First-principles data

[PBEsol (partly with r²SCAN force constants) + T-matrix and Boltzmann transport] indium gallium zinc oxide (R3m, rhombohedral), W at the Ga position, ordered cell, defect charge +3, defect density 1e20 cm⁻³, scattering by free carriers not included (remark: the same calculation in r2SCAN missed its lab check on dopants that give free carriers; the defect's scattering is probably a little low; the real, disordered material conducts heat much less well): lattice thermal conductivity perpendicular to the c axis at room temperature = 17.6 W/m·K, lattice thermal conductivity along the c axis at room temperature = 14.9 W/m·K
[HSE06] alpha-quartz silica, Ir at the Si position, charge +2, spin 1/2, about C2 symmetry, nucleus: Si with 4 O at 1.58 to 1.74 Å, 3.2 Å from the atom with the most spin, mean of 2 alike (remark: the isotropic part lacks core polarization): smallest-magnitude principal value of the ²⁹Si hyperfine tensor = -1.92 MHz, ²⁹Si hyperfine parameter A2 (principal values ordered by magnitude) = -2.11 MHz, largest-magnitude principal component of A(²⁹Si) = -4.80 MHz
[r²SCAN+rVV10] CH3F/Si(100)-(2×1)-Cl (one Cl bonded to each dimer atom), intact molecule, surface coverage 0.85 nm^-2 (remark: not checked against measurements): Ead (negative values indicate attraction to the surface) = -0.17 eV
[r²SCAN+rVV10] amorphous HfO2 with 6.7 OH per nm², C atom (bonded to 3 H and Si; one of 3 alike) of intact adsorbed SiHMe3, coverage 0.84 per nm² (remark: one small patch, and a learned potential made the glass): C-H bond distance = 1.09 angstrom, C-Si bond distance = 1.86 angstrom, height h above the top non-H atom of the adsorbate-free slab = -0.2 angstrom
[optB88-vdW//rev-vdW-DF2] CH3 on Ru(10-15) (remark: the same calculation in rev-vdW-DF2 missed its lab check): adsorption energy, with more negative values meaning stronger binding = -2.55 eV, formation energy relative to CH4(g) and H2(g) = -0.14 eV